DFT results

## oxygen-deficient Mg-doped rutile TiO2 (1 Ti-site Mg and 1 O vacancy in 8 f.u.), (110) film, +2% biaxial misfit strain, most stable of the configurations tested, P1 phase, ideal rutile frame with a ≤ b
r2SCAN+rVV10 results
remark: this method missed its lab check; for one orientation of the dopants; the cell is polar, so this may be a frozen ferroelectric's response; r2SCAN+rVV10 missed a lab check of how strain shifts anatase's soft mode; undoped rutile TiO2 comes out much too soft
ω_soft (E ∥ a): 114 cm-1
soft-mode frequency along the b axis: 107 cm-1
c-axis soft-mode frequency: 61 cm-1
soft-mode dielectric strength normalised to the sum over all polar phonons (E ∥ a): 0.17
soft-mode fraction of the ionic dielectric constant along b: 0.10
soft-mode share of the c-axis lattice permittivity: 0.82

## perovskite SrTiO3 with 1 Ba for Sr in 4 formula units, (001) film clamped to the lattice of SrVO3, space group Cmm2, pseudocubic axes a ≤ b
r2SCAN+rVV10 results
remark: this method missed its lab check; for one orientation of the dopants; the cell is polar, so this may be a frozen ferroelectric's response; r2SCAN+rVV10 missed a lab check of how strain shifts anatase's soft mode; omits the quantum motion that keeps real SrTiO3 non-polar
ω_soft (E ∥ a): 170 cm-1
soft-mode frequency along the b axis: 80 cm-1
c-axis soft-mode frequency: 66 cm-1
soft-mode dielectric strength normalised to the sum over all polar phonons (E ∥ a): 0.21
soft-mode fraction of the ionic dielectric constant along b: 0.21
soft-mode share of the c-axis lattice permittivity: 0.34

## perovskite (SrTiO3)_8 cell with 1 O missing and Al occupying 2 of the Ti positions, lowest arrangement found, stress-free, space group Amm2, pseudocubic axes a ≤ b ≤ c
r2SCAN+rVV10 results
remark: this method missed its lab check; its symmetry isn't settled; omits the quantum motion that keeps real SrTiO3 non-polar
ω_soft (E ∥ a): 13 cm-1
soft-mode frequency along the b axis: 13 cm-1
c-axis soft-mode frequency: 71 cm-1
soft-mode dielectric strength normalised to the sum over all polar phonons (E ∥ a): 0.21
soft-mode fraction of the ionic dielectric constant along b: 0.21
soft-mode share of the c-axis lattice permittivity: 0.99

## RP-phase Sr4Ti3O10 with 1 Zr_Ti per 2 f.u., fully relaxed, space group C2/m, axes of the ideal Ruddlesden-Popper cell with a ≤ b
LDA results
remark: the same calculation in r2SCAN+rVV10 missed its lab check
ω_soft (E ∥ a): 99 cm-1
soft-mode frequency along the b axis: 96 cm-1
c-axis soft-mode frequency: 136 cm-1
soft-mode dielectric strength normalised to the sum over all polar phonons (E ∥ a): 0.19
soft-mode fraction of the ionic dielectric constant along b: 0.19
soft-mode share of the c-axis lattice permittivity: 0.23

## perovskite SrTiO3:Mg,W (1 Mg_Ti + 1 W_Ti per 4 f.u.), lowest-energy config. found, stress = 0, SG P-1, pseudocubic a ≤ b ≤ c
r2SCAN+rVV10 results
remark: this method missed its lab check; its symmetry isn't settled; omits the quantum motion that keeps real SrTiO3 non-polar
ω_soft (E ∥ a): 75 cm-1
soft-mode frequency along the b axis: 75 cm-1
c-axis soft-mode frequency: 81 cm-1
soft-mode dielectric strength normalised to the sum over all polar phonons (E ∥ a): 0.29
soft-mode fraction of the ionic dielectric constant along b: 0.43
soft-mode share of the c-axis lattice permittivity: 0.83

## rutile-type TiO2–ZrO2 superlattice with (100) interfaces, (m, n) = (3, 1) cation planes, stress σ = 0, SG P2, ideal rutile basis
LDA results
remark: the same calculation in r2SCAN+rVV10 missed its lab check; the cell is polar, so this may be a frozen ferroelectric's response; undoped rutile TiO2 comes out much too soft
ω_soft (E ∥ a): 149 cm-1
soft-mode frequency along the b axis: 149 cm-1
c-axis soft-mode frequency: 99 cm-1
soft-mode dielectric strength normalised to the sum over all polar phonons (E ∥ a): 0.26
soft-mode fraction of the ionic dielectric constant along b: 0.40
soft-mode share of the c-axis lattice permittivity: 0.34

## perovskite-phase SrTiO3 with Hf occupying 1 of the Ti sites in 4 formula units, epitaxial (001) film, +1% in-plane biaxial strain, P1 symmetry, axes a_pc ≤ b_pc
LDA results
remark: the same calculation in r2SCAN+rVV10 missed its lab check; for one orientation of the dopants; the cell is polar, so this may be a frozen ferroelectric's response; r2SCAN+rVV10 missed a lab check of how strain shifts anatase's soft mode; omits the quantum motion that keeps real SrTiO3 non-polar
ω_soft (E ∥ a): 140 cm-1
soft-mode frequency along the b axis: 42 cm-1
c-axis soft-mode frequency: 123 cm-1
soft-mode dielectric strength normalised to the sum over all polar phonons (E ∥ a): 0.16
soft-mode fraction of the ionic dielectric constant along b: 0.17
soft-mode share of the c-axis lattice permittivity: 0.13

## (Er + F)-doped rutile TiO2 (8-f.u. cell, 1 Ti replaced with Er, 1 O replaced with F), lowest-energy arrangement identified, zero stress, space group Cm (No. 8), axes of the ideal rutile cell with a ≤ b
r2SCAN+rVV10 results
remark: this method missed its lab check; the cell is polar, so this may be a frozen ferroelectric's response; undoped rutile TiO2 comes out much too soft
ω_soft (E ∥ a): 58 cm-1
soft-mode frequency along the b axis: 58 cm-1
c-axis soft-mode frequency: 125 cm-1
soft-mode dielectric strength normalised to the sum over all polar phonons (E ∥ a): 0.17
soft-mode fraction of the ionic dielectric constant along b: 0.17
soft-mode share of the c-axis lattice permittivity: 0.16

## Be-doped rock-salt MgO (1 Be replacing Mg in 16 formula units), (111) film at -1% biaxial strain, space group Cm, pseudocubic axes a ≤ b ≤ c
PBEsol results
remark: the same calculation in r2SCAN+rVV10 missed its lab check; r2SCAN+rVV10 missed a lab check of how strain shifts anatase's soft mode
ω_soft (E ∥ a): 383 cm-1
soft-mode frequency along the b axis: 383 cm-1
c-axis soft-mode frequency: 357 cm-1
soft-mode dielectric strength normalised to the sum over all polar phonons (E ∥ a): 0.11
soft-mode fraction of the ionic dielectric constant along b: 0.11
soft-mode share of the c-axis lattice permittivity: 0.12

## oxygen-deficient Al-doped rutile TiO2 (2 Ti-site Al and 1 O vacancy in 8 f.u.), coherent (110) epitaxy on MoO2, most stable of the configurations tested, P1, ideal rutile setting with a ≤ b
LDA results
remark: the same calculation in r2SCAN+rVV10 missed its lab check; the cell is polar, so this may be a frozen ferroelectric's response; r2SCAN+rVV10 missed a lab check of how strain shifts anatase's soft mode; undoped rutile TiO2 comes out much too soft
ω_soft (E ∥ a): 92 cm-1
soft-mode frequency along the b axis: 92 cm-1
c-axis soft-mode frequency: 126 cm-1
soft-mode dielectric strength normalised to the sum over all polar phonons (E ∥ a): 0.41
soft-mode fraction of the ionic dielectric constant along b: 0.41
soft-mode share of the c-axis lattice permittivity: 0.26

## (V + N)-doped rutile TiO2 (8-f.u. cell, 2 Ti replaced with V, 2 O replaced with N), minimum-energy configuration among those examined, no residual stress, sp. gr. P1, rutile parent-cell axes (a ≤ b)
PBEsol results
remark: the same calculation in r2SCAN+rVV10 missed its lab check; the cell is polar, so this may be a frozen ferroelectric's response; undoped rutile TiO2 comes out much too soft
ω_soft (E ∥ a): 197 cm-1
soft-mode frequency along the b axis: 77 cm-1
c-axis soft-mode frequency: 77 cm-1
soft-mode dielectric strength normalised to the sum over all polar phonons (E ∥ a): 0.40
soft-mode fraction of the ionic dielectric constant along b: 0.11
soft-mode share of the c-axis lattice permittivity: 0.11

## perovskite-type SrTiO3, (001) film clamped to the lattice of SrIrO3, space group Ima2, pseudocubic axes a ≤ b
r2SCAN+rVV10 results
remark: this method missed its lab check; the cell is polar, so this may be a frozen ferroelectric's response; r2SCAN+rVV10 missed a lab check of how strain shifts anatase's soft mode; omits the quantum motion that keeps real SrTiO3 non-polar
ω_soft (E ∥ a): 29 cm-1
soft-mode frequency along the b axis: 29 cm-1
c-axis soft-mode frequency: 55 cm-1
soft-mode dielectric strength normalised to the sum over all polar phonons (E ∥ a): 0.37
soft-mode fraction of the ionic dielectric constant along b: 0.37
soft-mode share of the c-axis lattice permittivity: 0.12

## Ba2HfO4 in the Ruddlesden-Popper structure, (001) film coherently strained by +2% in plane, P42/ncm, undistorted RP cell frame with a ≤ b
PBEsol results
remark: the same calculation in r2SCAN+rVV10 missed its lab check; functionals give different space groups; r2SCAN+rVV10 missed a lab check of how strain shifts anatase's soft mode
ω_soft (E ∥ a): 87 cm-1
soft-mode frequency along the b axis: 87 cm-1
c-axis soft-mode frequency: 138 cm-1
soft-mode dielectric strength normalised to the sum over all polar phonons (E ∥ a): 0.64
soft-mode fraction of the ionic dielectric constant along b: 0.64
soft-mode share of the c-axis lattice permittivity: 0.38

## rutile-type TiO2–SnO2 superlattice with (100) interfaces, (m, n) = (1, 3) cation planes, stress σ = 0, SG P2, ideal rutile basis
r2SCAN+rVV10 results
remark: this method missed its lab check; undoped rutile TiO2 comes out much too soft
ω_soft (E ∥ a): 251 cm-1
soft-mode frequency along the b axis: 241 cm-1
c-axis soft-mode frequency: 120 cm-1
soft-mode dielectric strength normalised to the sum over all polar phonons (E ∥ a): 0.63
soft-mode fraction of the ionic dielectric constant along b: 0.42
soft-mode share of the c-axis lattice permittivity: 0.11

## (Ga, Ta) co-doped rutile TiO2 with 1 Ga and 1 Ta on Ti sites in 8 formula units, lowest-energy arrangement identified, zero stress, space group Cm (No. 8), axes of the ideal rutile cell with a ≤ b
r2SCAN+rVV10 results
remark: this method missed its lab check; the cell is polar, so this may be a frozen ferroelectric's response; undoped rutile TiO2 comes out much too soft
ω_soft (E ∥ a): 69 cm-1
soft-mode frequency along the b axis: 69 cm-1
c-axis soft-mode frequency: 106 cm-1
soft-mode dielectric strength normalised to the sum over all polar phonons (E ∥ a): 0.16
soft-mode fraction of the ionic dielectric constant along b: 0.16
soft-mode share of the c-axis lattice permittivity: 0.12

## TiO2 with a rutile-type crystal structure, (001)-oriented film at 50% of the full misfit strain on RuO2, P42/mnm symmetry, axes of the ideal rutile cell, a ≤ b
PBEsol results
remark: the same calculation in r2SCAN+rVV10 missed its lab check; r2SCAN+rVV10 missed a lab check of how strain shifts anatase's soft mode; undoped rutile TiO2 comes out much too soft
ω_soft (E ∥ a): 116 cm-1
soft-mode frequency along the b axis: 116 cm-1
c-axis soft-mode frequency: 93 cm-1
soft-mode dielectric strength normalised to the sum over all polar phonons (E ∥ a): 0.98
soft-mode fraction of the ionic dielectric constant along b: 0.98
soft-mode share of the c-axis lattice permittivity: 1